According to r2SCAN, the Ba–AlP(001) interface has an interfacial energy per unit area (γ_int) of -1.10 J m⁻². According to r2SCAN+rVV10, cubic GaSb(100)/orthorhombic MoO₃(100) has a work of separation per unit area of 0.49 J m⁻², a minimum distance across the interface d_min of 1.94 Å and an interfacial dipole energy of -2.18 eV. At the r2SCAN level, the YGe–Ga₂AsSb(001) interface shows an interfacial energy per unit area (γ_int) of -0.89 J m⁻². At the r2SCAN level, Sb substituting for Si at the sevenfold-coordinated CoSi₂(001)/Si(001) interface (1.69×10¹⁴/cm²) (remark: a nearly equal site gives another shift; the contact is strongly strained; an idealized interface; this method failed its lab check) shows an energy with respect to the main interfacial site when replacing Si in the silicon interior of 0.64 eV, an E(Si site, 7th Si atomic layer) − E(main interface site) of 0.48 eV, an energy change on moving the impurity from the main interface site to a substitutional site in the third atomic layer of Si of 0.06 eV, an E(Si site, 2nd atomic layer of Si) − E(main interface site) of 0.23 eV, an energy change on moving the impurity from the main interface site to a substitutional site in the first silicon atomic layer of 0.40 eV and an energy at the Si site in the second atomic layer of CoSi₂ relative to the main interface site of 0.00 eV. At the r2SCAN+rVV10 level, cubic CdSe(110)/rhombohedral CuAlO₂(011̄2) shows a work of separation per unit area of 0.75 J m⁻², a minimum distance across the interface d_min of 2.43 Å and an interfacial dipole energy of 0.55 eV. According to r2SCAN with hybrid band edges, the interface between a-Al₀.₉Mg₀.₁O₁.₄₅ and GaN (remark: a learned potential made the glass) has a hole barrier height of 1.579 eV. According to r2SCAN+rVV10, rhombohedral Sb₂Te₃(0001)/rhombohedral RbLaSe₂(0001) has a work of separation per unit area of 0.27 J m⁻², a minimum distance across the interface d_min of 3.78 Å and an interfacial dipole energy of 2.40 eV. According to r2SCAN, the PtIn₂–AlGaN₂(0001) interface has an interfacial energy per unit area (γ_int) of 1.67 J m⁻².